DFT results

Formula, Symmetry, Theory, Correction by diffusion Monte Carlo to the cohesive energy [eV per atom]
antiperovskite Mg3AsN, Pm-3m, "diffusion Monte Carlo on cohesion (with LDA's fixed nodes, against r2SCAN)", -0.17
Cs₄SiTe₄, P-43n, "diffusion Monte Carlo on cohesion (with LDA's fixed nodes, against r2SCAN)", 0.11
Mg₃Be₄P₄S, R-3m, "diffusion Monte Carlo on cohesion (with LDA's fixed nodes, against r2SCAN+rVV10)", -0.31
SiF₄, I-43m, "diffusion Monte Carlo on cohesion (with LDA's fixed nodes, against r2SCAN)", 0.06
γ-Be₂(BO₃)F, -, "diffusion Monte Carlo on cohesion (with LDA's fixed nodes, against r2SCAN)", -0.11
MgBeSiC₂, P3m1, "diffusion Monte Carlo on cohesion (with LDA's fixed nodes, against r2SCAN)", -0.13
P₃O₆F₃, R3m, "diffusion Monte Carlo on cohesion (with LDA's fixed nodes, against r2SCAN+rVV10)", -0.10
Mg6SiO8, Fm-3m, "diffusion Monte Carlo on cohesion (with LDA's fixed nodes, against r2SCAN)", -0.09
Ca2SCl2, R-3m, "diffusion Monte Carlo on cohesion (with LDA's fixed nodes, against r2SCAN+rVV10)", -0.14
BaClF₅, I4/mcm, "diffusion Monte Carlo on cohesion (with LDA's fixed nodes, against r2SCAN)", -0.34
SiSeBr2, Pna21, "diffusion Monte Carlo on cohesion (with LDA's fixed nodes, against r2SCAN)", 0.08
CaMg₂Be₆Al₃N₉, P6₃, "diffusion Monte Carlo on cohesion (with LDA's fixed nodes, against r2SCAN)", -0.11
naphthalene (C₁₀H₈), -, "diffusion Monte Carlo on cohesion (with LDA's fixed nodes, against r2SCAN+rVV10)", -0.03
Be23Si5N22, Pm, "diffusion Monte Carlo on cohesion (with LDA's fixed nodes, against r2SCAN)", -0.16
Sc₂SeS₂, C2/m, "diffusion Monte Carlo on cohesion (with LDA's fixed nodes, against r2SCAN+rVV10)", -0.31
Al₃BC₃, P6₃/mmc, "diffusion Monte Carlo on cohesion (with LDA's fixed nodes, against r2SCAN)", -0.03
Be₄As₂S, I-4m2, "diffusion Monte Carlo on cohesion (with LDA's fixed nodes, against r2SCAN+rVV10)", -0.37
Na2BaBeI6, Cmc21, "diffusion Monte Carlo on cohesion (with LDA's fixed nodes, against r2SCAN)", 0.05
Mg3PN, R-3c, "diffusion Monte Carlo on cohesion (with LDA's fixed nodes, against r2SCAN)", -0.11
Y₂Zr₂O₂N₂I₃F, Pmmn, "diffusion Monte Carlo on cohesion (with LDA's fixed nodes, against r2SCAN+rVV10)", -0.09
ScBe₄C₂N, R3m, "diffusion Monte Carlo on cohesion (with LDA's fixed nodes, against r2SCAN)", -0.23
B2O3, Pbcn, "diffusion Monte Carlo on cohesion (with LDA's fixed nodes, against r2SCAN)", -0.03
ScBeCF, P6₃mc, "diffusion Monte Carlo on cohesion (with LDA's fixed nodes, against r2SCAN)", -0.23
BAsO₃, R3, "diffusion Monte Carlo on cohesion (with LDA's fixed nodes, against r2SCAN+rVV10)", -0.15